Calculated properties

According to r²SCAN+rVV10, a near-interface V_O–F complex for a-Al₂O₃ on SnO(001) (1.1 angstroms inside the Al₂O₃ (amorphous) from interface 1) (remark: one site in one model; one charge is only metastable; includes a wider rearrangement of the stack; the same calculation in HSE06 missed its lab check) has a transition level above valence band of SnO (+1/0) of 1.56 eV, a transition level above valence band of SnO (+1/-1) of 0.26 eV and a transition level above valence band of SnO (0/-1) of -1.04 eV.